compound	space group	functional	magnetic moment per atom [μB/atom]
HfP	P-6m2	DFT (r2SCAN)	0.38
ThAsS	P4/nmm	DFT (LDA)	0.00
Y2Os	I4/mmm	DFT (r2SCAN)	0.00
TlGeI3	R3m	optB86b-vdW	0.00
CaGeTe2	R-3m	r²SCAN+rVV10	0.00
CaPtBi	F-43m	DFT-PBEsol	0.00
MgRb2GeCl6	Amm2	r²SCAN+rVV10	0.00
Zn2PF	P21	r²SCAN+rVV10	0.00
NaSi2BO6	P1	DFT (r2SCAN)	0.00
TaInOBr4	C2	r²SCAN+rVV10	0.00
BaAgAu	P-6m2	DFT (r2SCAN)	0.00
Te2SO7	Pmn21	r²SCAN+D4	0.00
Nb3AsSe3	P6_3/m	DFT (r2SCAN)	0.00
Zn2PCl	Pna2_1	r²SCAN+rVV10	0.00
K2PbC2O6	R-3m	DFT (r2SCAN)	0.00
Ru2BaGe2	Fddd	DFT (r2SCAN)	0.00